Simulation summary

## monoclinic LuO(OH)·H2O [No. 4]
r2SCAN+D4 results
total magnetic moment per atom: 0.00 μB per atom

## rhombohedral Li6NiSi2 [No. 166]
DFT-r2SCAN results
E_form: -0.20 eV/atom